Simulation summary

## α-aluminium oxide in R-3c, zinc-hafnium pair (Zn_{Al}–Hf_{Al}), charge +1, spin 1/2, about C1 symmetry, nucleus: Zn with 6 O at 1.91 to 2.19 Å, part of the defect, 1.95 Å from the atom with the most spin
hybrid DFT (HSE06) results
remark: HSE06, which gave the structure, may spread the hole too far; the isotropic part lacks core polarization
isotropic ⁶⁷Zn hyperfine coupling a: -68.4 MHz
axial ⁶⁷Zn hyperfine coupling b (A∥ = a + 2b): 15.6 MHz

## B4 zinc(II) oxide, osmium dopant on a zinc site, charge +1, spin 3/2, about Cs symmetry, nucleus: Zn with 4 O at 1.95 Å, 3.47 Å from the atom with the most spin, mean of 2 alike
PBEsol on HSE06 geometries results
remark: the ground state is unsure; the isotropic part lacks core polarization
isotropic ⁶⁷Zn hyperfine coupling a: 9.30 MHz
axial ⁶⁷Zn hyperfine coupling b (A∥ = a + 2b): 0.68 MHz

## InGaZnO4 in P2/m, Mg on Zn's site next to W on In's site, Ga and Zn ordered in rows, charge +2, spin 1/2, on the In site with 6 O at a mean 2.19 Å, about C1 symmetry, nucleus: Zn with 4 O at 1.96 to 2.06 Å, 3.57 Å from the atom with the most spin
PBEsol on HSE06 geometries results
remark: sensitive to the k-mesh; the isotropic part lacks core polarization
isotropic ⁶⁷Zn hyperfine coupling a: 2.48 MHz
axial ⁶⁷Zn hyperfine coupling b (A∥ = a + 2b): 0.28 MHz